Computed values

[DFT-r2SCAN] CuInS₂ in P2/m, monoclinic: volumetric mass density = 4.57 g cm⁻³, cohesive energy = 3.64 eV per atom; vs lab value: CuInS2 (chalcopyrite, I-42d): density 4.75 g/cm³
[DFT-r2SCAN] BeAl₂SiAs₄ in I4̄2m, tetragonal: volumetric mass density = 3.88 g cm⁻³, E_compound − E_competing phases = 27 meV/atom
[DFT-r2SCAN] Ba₂PbInTi₂Nb₂O₁₂ in P4̄m2, tetragonal: volumetric mass density = 6.83 g cm⁻³, E_compound − E_competing phases = 103 meV/atom, cohesive energy = 6.08 eV per atom, N(E_F) = 0.20 per eV per atom
[DFT-r2SCAN] MgHf₂CoNi₂Sb₃ in I4̄m2, tetragonal: volumetric mass density = 9.23 g cm⁻³, E_compound − E_competing phases = 3 meV/atom, cohesive energy = 4.67 eV per atom
[DFT-r2SCAN] La₂ScCu₃Sb₄ in I4̄2d, tetragonal: volumetric mass density = 7.25 g cm⁻³, E_compound − E_competing phases = 55 meV/atom, cohesive energy = 4.19 eV per atom
[r2SCAN+U] MgMnF₄ in Cmmm, orthorhombic: volumetric mass density = 3.57 g cm⁻³, E_compound − E_competing phases = 13 meV/atom
[DFT-r2SCAN] Mg3B4O in R-3m: volumetric mass density = 2.89 g cm⁻³, E_compound − E_competing phases = 30 meV/atom, cohesive energy = 4.94 eV per atom, N(E_F) = 0.18 per eV per atom
[r2SCAN+rVV10] BeInAlSiAs₄ in I4̄, tetragonal: volumetric mass density = 4.57 g cm⁻³, E_compound − E_competing phases = 29 meV/atom, cohesive energy = 3.78 eV per atom
[DFT-r2SCAN] Ca2Mg(CO3)3 in P212121: volumetric mass density = 2.61 g cm⁻³, E_compound − E_competing phases = 35 meV/atom, cohesive energy = 5.95 eV per atom
[r2SCAN+U] Ni₂V₂O₇ in C2/m, monoclinic: volumetric mass density = 4.24 g cm⁻³, E_compound − E_competing phases = 51 meV/atom
[DFT-r2SCAN] Ga₂TiO₅ in Pnma, orthorhombic: volumetric mass density = 4.97 g cm⁻³, E_compound − E_competing phases = 84 meV/atom, cohesive energy = 5.54 eV per atom
[DFT-r2SCAN] VGe in Pnma, orthorhombic, no spin: volumetric mass density = 7.15 g cm⁻³, cohesive energy = 4.33 eV per atom, N(E_F) = 1.286 per eV per atom
[r2SCAN+rVV10] CdGeTe₂ in Pnma, orthorhombic: volumetric mass density = 5.78 g cm⁻³, E_compound − E_competing phases = 91 meV/atom, cohesive energy = 2.80 eV per atom
[r2SCAN+rVV10] Ba₂BiH₂ in I4/mmm, tetragonal: volumetric mass density = 5.84 g cm⁻³, E_compound − E_competing phases = 26 meV/atom, cohesive energy = 3.15 eV per atom, N(E_F) = 0.20 per eV per atom
[r2SCAN+rVV10] Li₂GeSe₃ in Cmc2₁, orthorhombic: volumetric mass density = 3.81 g cm⁻³, E_compound − E_competing phases = 1 meV/atom, cohesive energy = 3.46 eV per atom
[DFT-r2SCAN] Hf₉Ti₂Sn₅O₃₂ in P2, monoclinic: volumetric mass density = 8.19 g cm⁻³, E_compound − E_competing phases = 34 meV/atom, cohesive energy = 6.73 eV per atom
[r2SCAN+D4] HfO(SeO₃) in C2/c, monoclinic: volumetric mass density = 5.91 g cm⁻³, E_compound − E_competing phases = 28 meV/atom
[DFT-PBEsol] Ru₂Ir₂BeSi₂ in Pnma, orthorhombic: volumetric mass density = 12.65 g cm⁻³, E_compound − E_competing phases = 65 meV/atom, N(E_F) = 0.35 per eV per atom
[r2SCAN+rVV10] AuAlTe₂ in I4̄2d, tetragonal: volumetric mass density = 6.73 g cm⁻³, cohesive energy = 3.44 eV per atom
[DFT-r2SCAN] TaNb₂In in P4₂/mmc, tetragonal: volumetric mass density = 10.71 g cm⁻³, E_compound − E_competing phases = 58 meV/atom, cohesive energy = 5.82 eV per atom, N(E_F) = 1.36 per eV per atom
[r2SCAN+U] LuV(BO₃)₂ in R3̄, rhombohedral: volumetric mass density = 5.65 g cm⁻³, E_compound − E_competing phases = 12 meV/atom
[DFT-r2SCAN] Zr₂CoCuSn₂ in P4̄m2, tetragonal: volumetric mass density = 7.75 g cm⁻³, E_compound − E_competing phases = -79 meV/atom, cohesive energy = 4.95 eV per atom
[DFT-r2SCAN] Ca3BeO in Pm-3m: volumetric mass density = 2.23 g cm⁻³, E_compound − E_competing phases = 242 meV/atom, cohesive energy = 3.65 eV per atom, N(E_F) = 0.58 per eV per atom
[r2SCAN+rVV10] CsDySiS₄ in P2₁2₁2₁, orthorhombic: volumetric mass density = 4.08 g cm⁻³, E_compound − E_competing phases = -45 meV/atom; vs lab value: CsDySiS4 (orthorhombic): density 4.012 g/cm³ (X-ray density)